DFT results

Q: What does r²SCAN+rVV10 give for the etch step (*Ge)(*GeH)2GeH + HCl(g) → (*Ge)(*GeH)2GeCl + H2(g) (HCl replacing H) on Ge(110), with one H on each top Ge atom (1.36 nm² cell) (remark: its k-points omit Γ, so the gap may be too wide)?
A: The lowest unoccupied energy level of the slab relative to vacuum after the reaction step and removal of any gaseous product is -3.07 eV.

Task: estimate the ωB97X-D3(BJ) result for gaseous Ti(allyl)Cl3⁻ (doublet, anion of: (allyl)trichlorotitanium).
Answer: q_Hirshfeld(Ti) 0.26 e, net Hirshfeld charge on the allyl ligand -0.24 e, minimum Hirshfeld charge on a single Cl atom -0.35 e, highest net charge on an individual chlorine atom from Hirshfeld population analysis -0.33 e, Hirshfeld atomic spin population of titanium 0.86 and Hirshfeld spin population on the allyl ligand 0.06

Q: What does PBE0-D3(BJ) give for the gas-phase reaction SiH3OCH3 → SiHOCH3 + H2 (remark: the same calculation in ωB97M-V missed its lab check on main-group barriers)?
A: The single-step activation enthalpy at 298 K is 251.6 kJ mol⁻¹ and the one-step entropy of activation (298 K, 1 bar) is 4 J/(mol K).

Task: estimate the DFT (LDA) result for a (111) SrTiO3/SrZrO3 perovskite SL (2 and 2 cation planes in turn, stress-free, space group Pc, pseudocubic axes a ≤ b ≤ c) (remark: not checked against measurements; omits the quantum motion that keeps real SrTiO3 non-polar).
Answer: mean polar displacement Δ_Ti along a 0.017 Å, polar displacement parallel to b averaged over titanium sites 0.006 Å, mean polar off-centring of titanium along the c axis 0.006 Å and ionic polarization calculated from formal charges 0.4 μC/cm2

Q: What does optB88-vdW//rev-vdW-DF2 give for the reaction cyclo[CH(SiH3)CHCHCHCH]* → (Cp)* + SiH3* on Si/Ti-terminated C54-TiSi2(131) (axes a < b < c) (remark: not checked against measurements)?
A: The ΔE_rxn (species adsorbed separately) is -1.29 eV.

Task: estimate the HSE06 ΔSCF on r²SCAN+rVV10 geometries result for a Br atom (no bond to the surface; accepting 2 H bonds from N) of reacted HBr (split into Br (with no bond to the surface) and H (on N)) on silicon (100) surface (2×1) whose dimers each carry one hydrogen atom and one NH2 group, with all the groups on the same side of the row (coverage 0.85 per nm²) (remark: not checked against measurements; other products may be lower).
Answer: Br 3d5/2 binding energy shift relative to Br bonded to H in gas-phase HBr -5.94 eV

Task: estimate the LC-ωPBE-D3(BJ)/SMD//B3LYP-D4 result for the aqueous cleavage of the Si-O bond of Si(OH)2-O in the ring Si(OH)2O(Si(OH)2O)3 (a cluster model of SiO2) by HF with H3O⁺ (3 further explicit waters, etchant at 1 mol/L, its parts already together, an alternative to the lowest path found, associative path) (remark: this method missed its lab check).
Answer: Gibbs free energy barrier at 25 °C (largest rise from the reactants or any preceding minimum) 49.7 kJ mol⁻¹

Task: estimate the DD-r²SCAN result for a Pd_Ga center in alpha-gallium nitride (net spin 2 μB at charge +1 and 3 μB at charge 0) (remark: such barriers missed their lab check, and real ones can be far lower).
Answer: electron capture barrier Eb (classical, CCD, initial charge state q = +1) 2.42 eV and Eb (Marcus), hole capture, q = 0 0.02 eV

Q: What does r²SCAN ΔSCF on r²SCAN+rVV10 geometries give for an N atom (in C3H10N, which has no bond to the surface; bonded to H and 3 C; donating an H bond to O) of reacted NMe3 (turned into C3H10N (with H from the slab, with no bond to the surface)) on amorphous SiO2 with 4.1 OH per nm² (coverage 0.69 per nm²) (remark: not checked against measurements; one small patch, and a learned potential made the glass; the surface is metastable, as it has a lower form; other products may be lower)?
A: The core-level N 1s binding-energy shift (relative to N bonded to 3 C in gaseous NMe3) is 2.67 eV, the initial-state part of the N 1s shift (relative to N bonded to 3 C in gaseous NMe3) is 3.54 eV and the final-state (screening) part of the N 1s shift (relative to N bonded to 3 C in gaseous NMe3) is -0.87 eV.

Task: estimate the PBE0-D3(BJ)//ωB97X-D3(BJ) result for the gas-phase dissociation SnCl3(OPh) → SnCl2(OPh) + Cl (remark: not checked against measurements).
Answer: D_0 3.27 eV

Task: estimate the r²SCAN+rVV10 with PBEsol's Born charges and ε∞ result for a rutile cell of 8 TiO2 formula units with 1 Ti replaced with Mg and 1 O atom removed (lowest arrangement found, (110) film clamped to the lattice of IrO2, space group Cm, the ideal rutile cell's axes a ≤ b, single domain at 0 K and fixed strain) (remark: this method missed its lab check; functionals disagree on whether it's polar; for one orientation of the dopants; the cell is polar, so this may be a frozen ferroelectric's response; undoped rutile TiO2 comes out much too soft).
Answer: average static permittivity ⟨εs⟩ 67.2, out-of-plane static dielectric constant 76.1, static dielectric constant along a 72.0, zero-frequency dielectric constant for E ∥ b 72.0 and static permittivity εc 57.5

Q: What does TASK on r²SCAN+rVV10 geometries give for a shorted capacitor of polar (Pca21) Hf0.5Zr0.5O2 (001) between W(110) electrodes (8 cation planes thick, ordered alloy, bcc W strained to fit the film, abrupt single-domain model, polarization counted from cubic fluorite, with 1/6 O removed for each outermost cation at its top interface, polarized toward the top interface) (remark: the same calculation in HSE06 missed its lab check)?
A: The n-type Schottky barrier with polarisation pointing away from the interface is 1.93 eV, the conduction-band offset from the electrode Fermi level (P toward the interface) is 2.11 eV, the depth of the valence-band maximum below the electrode Fermi level (P away from the interface) is 3.42 eV and the Schottky barrier for holes ΦBp (P toward the contact) is 3.24 eV.